DFT results

Formula  Space group  Case  Theory  Remark  Result
Sn<sub>5</sub>Si<sub>2</sub>C  No. 156  under 2 GPa pressure  GGA-PBEsol  -  calculated band gap 0.00 eV
HfRuFeAl  No. 216  -  HSE  -  density of states within about 0.2 eV of the Fermi level 0.641 states/eV per atom; spin polarisation near the Fermi level -87.13 %; largest spin moment on one atom 1.962 μB
Sc<sub>5</sub>BN<sub>6</sub>  No. 10  -  GGA-PBEsol  without LO-TO splitting  highest zone-center phonon frequency 710 cm⁻¹
KLi2F3  Immm  -0.8% biaxial strain in the (010) plane  GGA-PBEsol  -  calculated band gap 7.24 eV
K<sub>2</sub>NaTaO<sub>8</sub>  No. 121  -  MACE-MPA-0+D3(BJ) (machine-learned potential)  doubtful: it relaxed to a cell whose proportions differ from the given one's by over 8%  volume 15.1 Å³ per atom
RbMgAsBr<sub>5</sub>Cl  No. 1  -  r2SCAN+SOC  -  volume 34.3 Å³ per atom
scheelite calcium tungsten oxide  -  uniaxial strain ∥ [001]: -1%  r²SCAN  -  mean transverse strain 0.233 %
Al<sub>6</sub>As<sub>5</sub>Sb  No. 156  (0001)-plane biaxial strain: -1.5%  r²SCAN  -  calculated smallest direct gap 1.302 eV